BaHgCdSb2 [Pnma, #62], temperature: 600, bands: hse06, carriers: electrons, doping: 19 | AMSET without the carriers' screening of phonons (r2SCAN's bands fitted to HSE06's, with spin-orbit coupling) | Seebeck coefficient calculated with AMSET at 600 K and an electron concentration of 10¹⁹ cm⁻³ -218 uV/K | maximum n-type power factor at 600 K (AMSET) 17.0 μW/(cm K²) | n-type PF_max at 600 K (AMSET, best axis) 41.8 μW/(cm K²) | best-to-worst-axis S²σ ratio at 600 K from AMSET, at the electron concentration that maximizes the best-axis S²σ 8.0 | peak dimensionless figure of merit for electron carriers at 600 K with an assumed phonon thermal conductivity κ_ph 0.56
LaScTe3 [Pnma, #62], temperature: 600, bands: hse06, carriers: electrons, doping: 19 | AMSET without the carriers' screening of phonons (r2SCAN's bands fitted to HSE06's, with spin-orbit coupling) | Seebeck coefficient calculated with AMSET at 600 K and an electron concentration of 10¹⁹ cm⁻³ -565 uV/K | maximum n-type power factor at 600 K (AMSET) 11.0 μW/(cm K²) | n-type PF_max at 600 K (AMSET, best axis) 15.1 μW/(cm K²) | best-to-worst-axis S²σ ratio at 600 K from AMSET, at the electron concentration that maximizes the best-axis S²σ 3.0 | peak dimensionless figure of merit for electron carriers at 600 K with an assumed phonon thermal conductivity κ_ph 0.53
YAgMgTe3 [R3m, #160], temperature: 600, bands: hse06, carriers: electrons, doping: 19 | AMSET without the carriers' screening of phonons (r2SCAN's bands fitted to HSE06's, with spin-orbit coupling) | Seebeck coefficient calculated with AMSET at 600 K and an electron concentration of 10¹⁹ cm⁻³ -493 uV/K | maximum n-type power factor at 600 K (AMSET) 17.3 μW/(cm K²) | n-type PF_max at 600 K (AMSET, best axis) 25.9 μW/(cm K²) | best-to-worst-axis S²σ ratio at 600 K from AMSET, at the electron concentration that maximizes the best-axis S²σ 115.1 | peak dimensionless figure of merit for electron carriers at 600 K with an assumed phonon thermal conductivity κ_ph 0.72
barium triselenide (BaSe3) [P-421m, #113], temperature: 600, bands: hse06, carriers: electrons, doping: 19 | AMSET without the carriers' screening of phonons (r2SCAN's bands fitted to HSE06's, with spin-orbit coupling) | Seebeck coefficient calculated with AMSET at 600 K and an electron concentration of 10¹⁹ cm⁻³ -371 uV/K | maximum n-type power factor at 600 K (AMSET) 5.9 μW/(cm K²) | n-type PF_max at 600 K (AMSET, best axis) 8.4 μW/(cm K²) | best-to-worst-axis S²σ ratio at 600 K from AMSET, at the electron concentration that maximizes the best-axis S²σ 1.5 | peak dimensionless figure of merit for electron carriers at 600 K with an assumed phonon thermal conductivity κ_ph 0.26
Cd2GeTe4 [I-4, #82], temperature: 600, bands: hse06, carriers: electrons, doping: 19 | AMSET without the carriers' screening of phonons (r2SCAN's bands fitted to HSE06's, with spin-orbit coupling) | Seebeck coefficient calculated with AMSET at 600 K and an electron concentration of 10¹⁹ cm⁻³ -282 uV/K | maximum n-type power factor at 600 K (AMSET) 14.1 μW/(cm K²) | n-type PF_max at 600 K (AMSET, best axis) 14.6 μW/(cm K²) | best-to-worst-axis S²σ ratio at 600 K from AMSET, at the electron concentration that maximizes the best-axis S²σ 1.1 | peak dimensionless figure of merit for electron carriers at 600 K with an assumed phonon thermal conductivity κ_ph 0.59
BaMgCdSb2 [Pnma, #62], temperature: 600, bands: hse06, carriers: electrons, doping: 19 | AMSET without the carriers' screening of phonons (r2SCAN's bands fitted to HSE06's, with spin-orbit coupling) | Seebeck coefficient calculated with AMSET at 600 K and an electron concentration of 10¹⁹ cm⁻³ -299 uV/K | maximum n-type power factor at 600 K (AMSET) 9.4 μW/(cm K²) | n-type PF_max at 600 K (AMSET, best axis) 21.0 μW/(cm K²) | best-to-worst-axis S²σ ratio at 600 K from AMSET, at the electron concentration that maximizes the best-axis S²σ 6.5 | peak dimensionless figure of merit for electron carriers at 600 K with an assumed phonon thermal conductivity κ_ph 0.40
RaCu2SnTe4 [P3121, #152], temperature: 600, bands: hse06, carriers: electrons, doping: 19 | AMSET without the carriers' screening of phonons (r2SCAN's bands fitted to HSE06's, with spin-orbit coupling) | Seebeck coefficient calculated with AMSET at 600 K and an electron concentration of 10¹⁹ cm⁻³ -401 uV/K | maximum n-type power factor at 600 K (AMSET) 10.7 μW/(cm K²) | n-type PF_max at 600 K (AMSET, best axis) 12.4 μW/(cm K²) | best-to-worst-axis S²σ ratio at 600 K from AMSET, at the electron concentration that maximizes the best-axis S²σ 1.7 | peak dimensionless figure of merit for electron carriers at 600 K with an assumed phonon thermal conductivity κ_ph 0.52
MgGa2SnAs4 [I-42m, #121] | AMSET without the carriers' screening of phonons (r2SCAN's bands fitted to HSE06's, with spin-orbit coupling) | Seebeck coefficient calculated with AMSET at 600 K and an electron concentration of 10¹⁹ cm⁻³ -119 uV/K | electron POP scattering rate at 600 K (undoped crystal) 16.4 per ps | polar optical phonon (POP) fraction of intrinsic electron scattering at 600 K 93 % | AMSET n-type conductivity at 600 K for n = 10¹⁹ cm⁻³ 772 S/cm
diindium triselenide (In2Se3) [Cc, #9], temperature: 600, bands: hse06, carriers: electrons, doping: 19 | AMSET without the carriers' screening of phonons (r2SCAN's bands fitted to HSE06's, with spin-orbit coupling) | Seebeck coefficient calculated with AMSET at 600 K and an electron concentration of 10¹⁹ cm⁻³ -422 uV/K | maximum n-type power factor at 600 K (AMSET) 13.5 μW/(cm K²) | n-type PF_max at 600 K (AMSET, best axis) 19.3 μW/(cm K²) | best-to-worst-axis S²σ ratio at 600 K from AMSET, at the electron concentration that maximizes the best-axis S²σ 4.4 | peak dimensionless figure of merit for electron carriers at 600 K with an assumed phonon thermal conductivity κ_ph 0.52
BaHfTe3 [Pnma], temperature: 600, bands: hse06, carriers: electrons, doping: 19 | AMSET without the carriers' screening of phonons (r2SCAN's bands fitted to HSE06's, with spin-orbit coupling) | Seebeck coefficient calculated with AMSET at 600 K and an electron concentration of 10¹⁹ cm⁻³ -398 uV/K | maximum n-type power factor at 600 K (AMSET) 19.4 μW/(cm K²) | n-type PF_max at 600 K (AMSET, best axis) 23.8 μW/(cm K²) | best-to-worst-axis S²σ ratio at 600 K from AMSET, at the electron concentration that maximizes the best-axis S²σ 1.7 | peak dimensionless figure of merit for electron carriers at 600 K with an assumed phonon thermal conductivity κ_ph 0.77
CuAuO2 [P21/c, #14], temperature: 600, bands: hse06, carriers: electrons, doping: 19 | AMSET without the carriers' screening of phonons (r2SCAN's bands fitted to HSE06's, with spin-orbit coupling) | Seebeck coefficient calculated with AMSET at 600 K and an electron concentration of 10¹⁹ cm⁻³ -460 uV/K | maximum n-type power factor at 600 K (AMSET) 22.9 μW/(cm K²) | n-type PF_max at 600 K (AMSET, best axis) 42.9 μW/(cm K²) | best-to-worst-axis S²σ ratio at 600 K from AMSET, at the electron concentration that maximizes the best-axis S²σ 4.0 | peak dimensionless figure of merit for electron carriers at 600 K with an assumed phonon thermal conductivity κ_ph 0.86
HgZnGeTe4 [I-4, #82], temperature: 600, bands: hse06, carriers: electrons, doping: 19 | AMSET without the carriers' screening of phonons (r2SCAN's bands fitted to HSE06's, with spin-orbit coupling) | Seebeck coefficient calculated with AMSET at 600 K and an electron concentration of 10¹⁹ cm⁻³ -419 uV/K | maximum n-type power factor at 600 K (AMSET) 12.2 μW/(cm K²) | n-type PF_max at 600 K (AMSET, best axis) 16.7 μW/(cm K²) | best-to-worst-axis S²σ ratio at 600 K from AMSET, at the electron concentration that maximizes the best-axis S²σ 4.9 | peak dimensionless figure of merit for electron carriers at 600 K with an assumed phonon thermal conductivity κ_ph 0.55
Ra2AuP [Fm-3m], temperature: 600, bands: hse06, carriers: electrons, doping: 19 | AMSET without the carriers' screening of phonons (r2SCAN's bands fitted to HSE06's, with spin-orbit coupling) | Seebeck coefficient calculated with AMSET at 600 K and an electron concentration of 10¹⁹ cm⁻³ -335 uV/K | maximum n-type power factor at 600 K (AMSET) 45.4 μW/(cm K²) | n-type PF_max at 600 K (AMSET, best axis) 45.4 μW/(cm K²) | best-to-worst-axis S²σ ratio at 600 K from AMSET, at the electron concentration that maximizes the best-axis S²σ 1.0 | peak dimensionless figure of merit for electron carriers at 600 K with an assumed phonon thermal conductivity κ_ph 1.32
HgCd3Sb3As2P3 [P21, #4] | AMSET without the carriers' screening of phonons (r2SCAN's bands fitted to HSE06's, with spin-orbit coupling) | Seebeck coefficient calculated with AMSET at 600 K and an electron concentration of 10¹⁹ cm⁻³ -211 uV/K | electron POP scattering rate at 600 K (undoped crystal) 27.6 per ps | polar optical phonon (POP) fraction of intrinsic electron scattering at 600 K 92 %
AgCu3O2 [R-3m, #166], temperature: 600, bands: hse06, carriers: electrons, doping: 19 | AMSET without the carriers' screening of phonons (r2SCAN's bands fitted to HSE06's, with spin-orbit coupling) | Seebeck coefficient calculated with AMSET at 600 K and an electron concentration of 10¹⁹ cm⁻³ -443 uV/K | maximum n-type power factor at 600 K (AMSET) 10.8 μW/(cm K²) | n-type PF_max at 600 K (AMSET, best axis) 13.4 μW/(cm K²) | best-to-worst-axis S²σ ratio at 600 K from AMSET, at the electron concentration that maximizes the best-axis S²σ 1.4 | peak dimensionless figure of merit for electron carriers at 600 K with an assumed phonon thermal conductivity κ_ph 0.49
tetraindium triselenide (In4Se3) [Pnnm, #58], temperature: 600, bands: hse06, carriers: electrons, doping: 19 | AMSET without the carriers' screening of phonons (r2SCAN's bands fitted to HSE06's, with spin-orbit coupling) | Seebeck coefficient calculated with AMSET at 600 K and an electron concentration of 10¹⁹ cm⁻³ -195 uV/K | maximum n-type power factor at 600 K (AMSET) 9.2 μW/(cm K²) | n-type PF_max at 600 K (AMSET, best axis) 13.6 μW/(cm K²) | best-to-worst-axis S²σ ratio at 600 K from AMSET, at the electron concentration that maximizes the best-axis S²σ 1.8 | peak dimensionless figure of merit for electron carriers at 600 K with an assumed phonon thermal conductivity κ_ph 0.32